Calculated properties

O8SnTiZr2 in Pmma, orthorhombic | rigid-ion Morse (force field) (remark: doubtful: the cell and its end members may not have kept one structure) | enthalpy of mixing ΔH_mix from the Pmma end members ZrTiO4 and ZrSnO4 -7.028 meV atom⁻¹